Computed values

With DFT (PBEsol), we obtain for rutile TiO2 codoped with 1 Zn_Ti and 1 W_Ti per 16 f.u. (lowest arrangement found, stress-free, space group Fmm2, the ideal rutile cell's axes a ≤ b, single domain at 0 K and fixed strain) (remark: the same calculation in r2SCAN+rVV10 missed its lab check; a very soft mode makes the permittivity uncertain along one axis; functionals disagree over twofold along one direction; the cell is polar, so this may be a frozen ferroelectric's response; its symmetry isn't settled; undoped rutile TiO2 comes out much too soft) a lower bound on the mean static permittivity of 800, a lower bound on the static permittivity along a of 940, a lower bound on the static permittivity along b of 940 and a static permittivity along c of 630.